MgHf2O5 (Cmcm) (at 300 K) was studied in r2SCAN, where its median free path (heat carriers) equals 110 nm, its median speed (heat carriers) equals 2.9 km/s and its median lifetime (heat carriers) equals 31 ps.
cubic Cs₃SbS₃ (#198) (300 K) was studied in r2SCAN+rVV10, where its median free path (heat carriers) equals 9.2 nm, its median speed (heat carriers) equals 1.2 km/s and its median lifetime (heat carriers) equals 5.0 ps.
Within r2SCAN, monoclinic CuSi₂P₃ (#9) (600 K) is found to have a median free path (heat carriers) of 200 nm, a median speed (heat carriers) of 4.1 km/s and a median lifetime (heat carriers) of 42 ps.
trigonal RhSeF (#156) (300 K) was studied in r2SCAN+rVV10, where its median free path (heat carriers) equals 40 nm, its median speed (heat carriers) equals 2.8 km/s and its median lifetime (heat carriers) equals 12 ps.
Within r2SCAN, Heusler Co₂MnSi (300 K) is found to have a median free path (heat carriers) of 28 nm, a median speed (heat carriers) of 3.2 km/s and a median lifetime (heat carriers) of 10 ps.
half-Heusler LiCdSb (300 K) was studied in r2SCAN+rVV10, where its median free path (heat carriers) equals 59 nm, its median speed (heat carriers) equals 1.9 km/s and its median lifetime (heat carriers) equals 26 ps.
rhombohedral tin(IV) sulfide (#166) (600 K) was studied in r2SCAN+rVV10, where its median free path (heat carriers) equals 21 nm, its median speed (heat carriers) equals 3.1 km/s and its median lifetime (heat carriers) equals 6.4 ps.
Within r2SCAN+U, CaTi2O4 (Cmcm) (at 300 K) is found to have a median free path (heat carriers) of 35 nm, a median speed (heat carriers) of 4.2 km/s and a median lifetime (heat carriers) of 6.8 ps.
Within r2SCAN, hexagonal LiSrP (#194) (300 K) is found to have a median free path (heat carriers) of 20 nm, a median speed (heat carriers) of 3.1 km/s and a median lifetime (heat carriers) of 6.0 ps.
Within r2SCAN+U, rhombohedral Co₂FeGeO₆ (#146) (300 K) is found to have a median free path (heat carriers) of 77 nm, a median speed (heat carriers) of 3.9 km/s and a median lifetime (heat carriers) of 15 ps.
orthorhombic Ga₅P₃Te₃ (#25) (300 K) was studied in r2SCAN+rVV10, where its median free path (heat carriers) equals 55 nm, its median speed (heat carriers) equals 1.8 km/s and its median lifetime (heat carriers) equals 33 ps.
Within r2SCAN+U+rVV10, CsNiCl3 (P63/mmc) (at 300 K) is found to have a median free path (heat carriers) of 8.4 nm, a median speed (heat carriers) of 2.1 km/s and a median lifetime (heat carriers) of 3.4 ps.
Within r2SCAN+U, NiZrTeO6 (P-31c) (at 600 K) is found to have a median free path (heat carriers) of 9.5 nm, a median speed (heat carriers) of 3.1 km/s and a median lifetime (heat carriers) of 3.2 ps.
Within r2SCAN, cubic DyNiBi (#216) (600 K) is found to have a median free path (heat carriers) of 15 nm, a median speed (heat carriers) of 2.0 km/s and a median lifetime (heat carriers) of 7.2 ps.
Mg4CdSe5 (P3m1) (at 300 K) was studied in r2SCAN+rVV10, where its median free path (heat carriers) equals 47 nm, its median speed (heat carriers) equals 1.8 km/s and its median lifetime (heat carriers) equals 24 ps.
Within r2SCAN+U, rhombohedral Y₃CrO₆ (#148) (300 K) is found to have a median free path (heat carriers) of 130 nm, a median speed (heat carriers) of 3.5 km/s and a median lifetime (heat carriers) of 30 ps.
orthorhombic Mg₂CdTeSe₂ (#36) (300 K) was studied in r2SCAN+rVV10, where its median free path (heat carriers) equals 88 nm, its median speed (heat carriers) equals 1.7 km/s and its median lifetime (heat carriers) equals 50 ps.
Within r2SCAN, tetragonal Cu₄HfSe₄ (#121) (300 K) is found to have a median free path (heat carriers) of 55 nm, a median speed (heat carriers) of 2.0 km/s and a median lifetime (heat carriers) of 22 ps.
Mg2ZnSe2S (Cmc21) (at 300 K) was studied in r2SCAN, where its median free path (heat carriers) equals 150 nm, its median speed (heat carriers) equals 2.2 km/s and its median lifetime (heat carriers) equals 59 ps.
tetragonal Sc₁₁Ge₁₀ (#139) (600 K) was studied in r2SCAN, where its median free path (heat carriers) equals 15 nm, its median speed (heat carriers) equals 3.0 km/s and its median lifetime (heat carriers) equals 4.2 ps.
Within r2SCAN+rVV10, orthorhombic BaCaMgBi₂ (#36) (300 K) is found to have a median free path (heat carriers) of 29 nm, a median speed (heat carriers) of 1.6 km/s and a median lifetime (heat carriers) of 19 ps.
Within r2SCAN, triclinic YSc₃(BO₃)₄ (#2) (300 K) is found to have a median free path (heat carriers) of 24 nm, a median speed (heat carriers) of 3.8 km/s and a median lifetime (heat carriers) of 5.8 ps.
Within r2SCAN, tetragonal Cr₅Ge₃ (#140) (300 K) is found to have a median free path (heat carriers) of 6.9 nm, a median speed (heat carriers) of 2.3 km/s and a median lifetime (heat carriers) of 3.0 ps.
rhombohedral BaSrNI (#166) (300 K) was studied in r2SCAN+rVV10, where its median free path (heat carriers) equals 10 nm, its median speed (heat carriers) equals 1.8 km/s and its median lifetime (heat carriers) equals 6.1 ps.